Rb7Na3Er4(IO3)F21 (space group R3)
functional: HSE06
remark: 4f levels left out
calculated smallest direct gap: 6.38 eV

monoclinic K2CaSiS4 (space group Pc, #7)
functional: HSE06
calculated smallest direct gap: 4.22 eV
density: 2.10 g cm⁻³

rhombohedral MgGa2HfN4 (space group R-3m, #166)
functional: HSE06
calculated smallest direct gap: 2.20 eV

monoclinic CeCuS2 (space group P2_1/c, #14)
functional: HSE06
calculated smallest direct gap: 2.09 eV

hexagonal KNbO2 (space group P6_3/mmc, #194)
functional: HSE06
calculated smallest direct gap: 2.30 eV
calculated electronic band gap Eg with SOC included: 1.80 eV
density: 5.44 g cm⁻³
decomposition energy (negative if stable): 57 meV per atom

cubic Ag3Pb2Sn3P6 (space group I-43m, #217)
functional: HSE06
calculated smallest direct gap: 1.34 eV

orthorhombic ZnAl3As3S (space group Pmn2_1, #31)
functional: HSEsol
calculated smallest direct gap: 2.30 eV
calculated electronic band gap Eg with SOC included: 2.25 eV

triclinic (OF2)(SF6) (space group P-1, #2)
functional: HSE06
calculated smallest direct gap: 6.38 eV

cubic HgCd3As2I3 (space group Pa-3, #205)
functional: HSE06
calculated smallest direct gap: 1.91 eV
calculated electronic band gap Eg with SOC included: 1.84 eV
density: 6.20 g cm⁻³
decomposition energy (negative if stable): 42 meV per atom

Nb2O3F3 (space group P2)
functional: HSE06
calculated smallest direct gap: 0.83 eV
density: 3.72 g cm⁻³
decomposition energy (negative if stable): 95 meV per atom

rhombohedral BiScGe2Te6 (space group R3, #146)
functional: HSE06
calculated smallest direct gap: 1.88 eV

orthorhombic SnTe (tin telluride) (space group Pnma, #62)
functional: HSE06
calculated smallest direct gap: 0.94 eV
experiment: SnTe (NaCl type, Fm-3m): band gap = 0.18 eV (at L)